{"compound": "tetragonal Ga₃RhSc₄", "space_group": "P4/mmm", "system": "(110) slab, 9.3 Å film", "method": "DFT (PBEsol)", "DOS near EF (about ±0.2 eV) [states/eV per atom]": 0.710}
{"compound": "B27 TiSi", "system": "(110) slab, 4.7 Å film", "method": "HSE06 hybrid DFT", "DOS near EF (about ±0.2 eV) [states/eV per atom]": 0.519}